Simulation summary

Q: What does rev-vdW-DF2 give for SbTeCl in F-43m?
A: The formation energy from the elements is -0.47 eV atom⁻¹.